Computed values

## SiBr* on Si-terminated Mo$_{3}$Si(110) precovered with 17.7 Si*/nm², 1.35 nm² surface supercell
rev-vdW-DF2 results
remark: the surface itself rearranges; the search may have missed a lower arrangement of the layer
shortest bond from adsorbate Si to surface Si: 2.40 Å
internal Si-Br bond length of the adsorbate: 2.27 Å